Calculations on TaNbCo₃Cu (#38) with r2SCAN-L yield a density of electronic states g(E) within roughly 0.4 eV on either side of the Fermi level of 1.366 states/eV per atom. With DFT (LDA), we obtain for a neutral Ti vacancy (next to 4 C and 2 O) in Ti4C3O (Cmmm) (32-atom cell, from the pure elements) (remark: doubtful: it includes the strain energy of another functional's geometry) a ΔE_f of 5.8 eV. Calculations on FeIr₂Pd (#160) with DFT-HSE06 yield a calculated energy band gap of 0.0 eV. With rev-vdW-DF2, we obtain for NbTe3 (Cmcm) an average volume per atom of 26 Å^3/atom. With DFT-PBEsol, we obtain for Ag₅F₆ (#12) (remark: without LO-TO splitting) an ω_max(Γ) of 312 cm^-1. Calculations on a thin (11-20)-oriented layer of SrPdSb (approximately 9 Å thick, indexed in the ordered unit cell, with P on the outermost Sb sites) with DFT-PBEsol yield a mean nearest-neighbor separation of 2.607 Å, a thickness between the outermost atoms of 6.392 Å and a substituent–host nearest-neighbor distance in the film of 2.293 Å. Calculations on PtNi₂CuAl₄(110) (#99) (film thickness 6.2 Å) with r2SCAN+rVV10 yield a surface formation energy of 1.7 J/m^2. With r2SCAN+rVV10, we obtain for Sn-site Ag (Ag_Sn) in Pb₅SnS₅Te (#156) (1 of 4 replaced) a calculated widest DOS gap near the Fermi level E_F of 0.386 eV and a calculated energy of the lowest unoccupied state relative to the highest occupied state of 0.000 eV. With MS-PBEl, we obtain for Ge-site Si (Si_Ge) (next to 6 Os and 3 Sc) in ScOsGe (#189) (1 of 9 replaced) a density of electronic states g(E) within roughly 0.4 eV on either side of the Fermi level of 0.275 states/eV per atom. With DFT-PBEsol, we obtain for Ba2PtAl (R3m) an average volume per atom of 37 Å^3/atom. Calculations on Au₃AgZn₄ (#166) with HSEsol yield a density of electronic states g(E) within roughly 0.4 eV on either side of the Fermi level of 0.212 states/eV per atom. With DFT-r2SCAN, we obtain for the neutral Ti vacancy (V_Ti) in CrTiHfN₃ (#156) (24 atoms/cell) (remark: not the ground state) a density of electronic states g(E) within roughly 0.4 eV on either side of the Fermi level of 0.213 states/eV per atom, a spin polarization near the Fermi level of -6.20 %, a total spin moment m_s of the cell of 10.89 μB and a maximum local spin moment of 2.483 μB. With MACE-MPA-0 (machine-learned potential), we obtain for Pd-site Au (Au_Pd) (site 3 of 3) in Sr₂Pd₄Sn₃As (#115) (1 of 16 replaced) a substitution energy of 0.5 eV. Calculations on LiLuTe₂ (#164) with DFT-HSE06 yield a calculated smallest valence-to-conduction band gap at the same k-point of 2.726 eV and a harmonic mean of the directional hole effective masses of 0.299 mₑ. With DFT-HSE06, we obtain for the (100) surface of Mo2CoB2 (Immm) (11.0 Å film) a work function of 4.3 eV. Calculations on Fe-site Rh (Rh_Fe) in isoferroplatinum (FePt₃) (1 of 8 replaced) with r2SCAN+rVV10 (remark: not the ground state; doubtful) yield a density of electronic states g(E) within roughly 0.4 eV on either side of the Fermi level of 0.823 states/eV per atom, a spin polarization near the Fermi level of -19.11 %, a total spin moment m_s of the cell of 32.1 μB and a maximum local spin moment of 3.601 μB. With DFT-r2SCAN, we obtain for V4C2PS (P-6m2) a density of electronic states g(E) within roughly 0.2 eV on either side of the Fermi level of 0.544 states/eV per atom, an isotropic shear modulus μ (Hill approximation) of 139.9 GPa, a modulus of elasticity (Hill average) of 346.9 GPa, a C11 of 380.7 GPa, a C12 of 112.5 GPa and a C13 of 159.1 GPa. With HSEsol, we obtain for a (001) film of NbRhPt3 (about 8 Å thick ({110} on the underlying tetragonal axes), with Ta for the outermost Nb) a density of electronic states g(E) within roughly 0.2 eV on either side of the Fermi level of 0.504 states/eV per atom. Calculations on V₇W₆(10-11) (#166) (film thickness 4.2 Å) with DFT-r2SCAN yield a mean nearest-neighbor separation of 2.424 Å, a vertical distance between the film's topmost and bottommost nuclei of 3.068 Å and a shortest interatomic distance d_min of 2.300 Å. Calculations on a neutral N self-interstitial (Nᵢ) in ScHf₅N₅ (#2) (33 atoms/cell) with r2SCAN+SOC yield a density of electronic states g(E) within roughly 0.4 eV on either side of the Fermi level of 0.283 states/eV per atom. Calculations on NbMo₃Se₇Te (#1) with GFN1-xTB (tight binding) yield a density of electronic states g(E) within roughly 0.4 eV on either side of the Fermi level of 0.410 states/eV per atom. Calculations on NaPSe₃(010) (#12) (film thickness 15.3 Å) with DFT-HSE06 yield a calculated energy band gap of 2.1 eV. With DFT-r2SCAN, we obtain for Sr4Ir3PtSi4 (I-42m) a formation energy from the elements of -0.8 eV atom⁻¹. With AM05, we obtain for TiNb₃Co₈Al₄ (#221) a net magnetic moment μ of 0.4 μ_B/atom.